rSCAN predicts that Ba2ZrPbO6 [P4/mmm] (+2.4% (001) biaxial strain, out-of-plane dimension fixed) has a computed minimum direct band gap of 1.019 eV. PBEsol gives TaSiCSn [Cm] (at a pressure of 0.5 GPa) a cell volume per atom of 16 Å³ per atom. PBEsol predicts that RuCo3Si4 [R3] (-0.5% [1-100] uniaxial strain) has a net spin moment of 0.1 μ_B/atom. PBE predicts that a sheet of GeSnS2Se2 (on the lattice of ZrSnS2Se2) has an ionization potential of 6.2 eV. r²SCAN+rVV10 gives VSnS2Se2 [P3m1] (-1.6% isotropic strain within the (0001) plane) a net spin moment of 0.2 μ_B/atom. r2SCAN predicts that LiCo2BiO4 [P4/nmm] has a maximum site-projected spin moment of 2.570 μ_B. GFN1-xTB (tight binding) gives ordered InP0.5As0.5 [R3m] (+2% [11-20] uniaxial strain) a cell volume per atom of 27 Å³ per atom. In the lab, BaO2 (I4/mmm) shows a refractive index of 1.85 (at 589 nm, greatest principal value). PBEsol gives tetragonal BaO2 [I4/mmm] a lowest ω_opt(Γ) (< 0 if imaginary) of 162.8 cm^-1, a relative permittivity εr (electronic contribution, averaged over directions) of 3.670 and a mean long-wavelength refractive index of 1.916.